First-principles data

Ge4Pd3 in C2/m was studied in MACE-MPA-0 (machine-learned potential), where its heat of formation equals -0.31 eV atom⁻¹.
Within r2SCAN+rVV10, MnPd3Ti4 in P4/mmm (remark: doubtful: it includes the strain energy of another functional's geometry) is found to have a heat of formation of -0.47 eV atom⁻¹.
Within PBEsol, Pt2RuSi3Ti3 in P3m1 is found to have a heat of formation of -0.51 eV atom⁻¹.
Within PET-MAD-S 1.6 (machine-learned potential), Ga5InN6 in P2/m is found to have a heat of formation of -0.12 eV atom⁻¹.
Co2InNi2U in Imm2 was studied in r²SCAN (remark: doubtful: it includes the strain energy of another functional's geometry), where its heat of formation equals -0.07 eV atom⁻¹.
Co3Cr2Sn2 in R3m was studied in BEEF-vdW (remark: doubtful: it includes the strain energy of another functional's geometry), where its heat of formation equals 0.15 eV atom⁻¹.
Ge2Pd7Si2 in P3m1 was studied in vdW-DF-C09 (remark: doubtful: it includes the strain energy of another functional's geometry), where its heat of formation equals -0.37 eV atom⁻¹.
Mo2SSeTe2 in P3m1 was studied in revTPSS (remark: doubtful: it includes the strain energy of another functional's geometry), where its heat of formation equals -0.51 eV atom⁻¹.
Within PET-OMAD-S (machine-learned potential), Sc2SiZn3 in Fmmm is found to have a heat of formation of -0.51 eV atom⁻¹.
As3Cu4MnY2 in P-4m2 was studied in PBEsol, where its heat of formation equals -0.50 eV atom⁻¹.
Within PET-OMat-S (machine-learned potential), Pt2S6Ta in C2/m (remark: doubtful: it includes the strain energy of another functional's geometry) is found to have a heat of formation of -0.50 eV atom⁻¹.
Within PET-OMat-S (machine-learned potential), Au4Hf2SSe5 in Pm is found to have a heat of formation of -0.59 eV atom⁻¹.
K2O7PbTa2 in I4/mmm was studied in PBEsol, where its heat of formation equals -2.47 eV atom⁻¹.
Within SevenNet-0 (machine-learned potential), EuMgAl3 in I-4m2 is found to have a heat of formation of -0.23 eV atom⁻¹.
Cu2HgSnTe4 in Aem2 was studied in BLYP, where its heat of formation equals -0.16 eV atom⁻¹.
Within HSE06, Au2MgS2Se2Si in C2 (remark: doubtful: it relaxed to a cell whose proportions differ from the given one's by over 8%) is found to have a heat of formation of -0.57 eV atom⁻¹.
CrTaTi in Imma was studied in LDA (remark: doubtful: it includes the strain energy of another functional's geometry), where its heat of formation equals 0.00 eV atom⁻¹.
OV2Zn in Cmcm was studied in PBEsol, where its heat of formation equals -0.99 eV atom⁻¹.
Cd2SSe in P4/mmm was studied in LDA, where its heat of formation equals -0.51 eV atom⁻¹.
V2Mn3Al in P4/mmm was studied in LAK (remark: doubtful: it includes the strain energy of another functional's geometry), where its heat of formation equals -0.29 eV atom⁻¹.
GaGeLiSe4 in I-4 was studied in MACE-MPA-0 (machine-learned potential), where its heat of formation equals -0.64 eV atom⁻¹.
As3Mg4Rb in P4/mmm was studied in r²SCAN, where its heat of formation equals -0.81 eV atom⁻¹.
Within vdW-DF3-opt2, CuHfInPt in F-43m is found to have a heat of formation of -0.56 eV atom⁻¹.
Within SCAN, PbHgZn2Se4 in P3m1 (remark: doubtful: the cell isn't fully relaxed) is found to have a heat of formation of -0.47 eV atom⁻¹.